Computed values

Crystal & Symmetry & System & expt. & Functional & Remark & Computed electronic band gap [eV] \\
\hline
titanium tritelluride & P4/mmm & under biaxial strain of -2% in the (110) plane & - & r²SCAN & - & 0.00 \\
PdPt$_5$Se$_{12}$ & C2/m & - & - & LDA & - & 0.00 \\
GaAlSSe$_2$ & P1 & - & - & PBEsol0 & - & 3.58 \\
C$_3$H$_5$Br$_5$NNb & Pna2$_1$ & - & - & HISS & - & 3.05 \\
La6In2GaGe & F222 & - & - & HSE12 & - & 0.00 \\
Zn$_2$Cd$_5$S$_6$Se & R3m & -3% strain applied along the [0001] axis & - & optPBE-vdW & - & 1.14 \\
NiPdYBaO$_5$ & P4mm & - & - & LDA & - & 0.00 \\
Na$_2$Cs$_3$Cl$_3$IBr & I-4m2 & - & - & HSE06 & - & 4.34 \\
CdRb$_2$GeTe$_4$ & I-42m & - & - & GW (G₀W₀@PBEsol) & - & 1.71 \\
zinc-blende CdSe & F-43m & +1.6% biaxial strain in the (110) plane & unstrained CdSe (sphalerite, F-43m): band gap 1.7 eV (300 K, direct) & evGW0@r2SCAN & - & 1.50 \\
SrKGeO$_3$F & P-6m2 & - & - & r²SCAN & - & 3.26 \\
Ag2HgSnS2Se2 & Fmm2 & - & - & B3PW91 & - & 0.93 \\
AuNiLa$_2$Ge$_4$ & Amm2 & - & - & mBEEF & - & 0.00 \\
CdSnSe$_2$ & P3m1 & lattice fixed to that of PbCdSe$_2$ & - & GW (G₀W₀@HSE06) & - & 1.18 \\
Nb$_2$ZrSi$_2$C$_5$ & P3m1 & P3m1-ordered, unlike-pair fraction 10% & - & BEEF-vdW & - & 0.00 \\
PbPt$_6$Ta & Amm2 & (100) in-plane biaxial strain of +1%, no out-of-plane cell relaxation & - & HSE06 & - & 0.00 \\
Ga$_3$WMo$_2$O$_{12}$ & C2/m & - & - & PBEsol+DMFT & - & 0.00 \\
carborundum & P3m1 & under biaxial strain of -1% in the (11-20) plane & unstrained SiC (4H): band gap 3.2 eV (approximate value) & evGW0@r2SCAN & - & 2.66 \\
WLi$_2$S$_4$ & I-42m & - & - & HSE06 & - & 2.29 \\
Mn$_2$MgSSe$_2$ & Imm2 & - & - & SCAN+rVV10 & not the ground state & 1.23 \\
NbPb$_2$AlO$_6$ & Amm2 & - & - & PBEsol & - & 1.32 \\
Al$_4$Ga$_3$InN$_2$As$_6$ & Cm & lattice fixed to that of InGa$_3$Al$_4$N$_2$P$_6$ & - & optB88-vdW & - & 0.00 \\
MoTi$_3$C$_3$N & R3m & under biaxial strain of -2.25% in the (10-10) plane & - & HSE06 & - & 0.00 \\
Pd$_8$Zr & I4/mmm & at 8 gigapascals & - & LAK & - & 0.00 \\